[HISS] interstitial H in a-InGaZnO4 cooled at a rate of 3 K ps⁻¹, mean over samples, Fermi level at the conduction band minimum, against ½H2 (remark: a learned potential made the glass; the activation energy is too high, to judge by measurements): lowest formation energy plus long-range migration barrier (charge +1) = 0.73 eV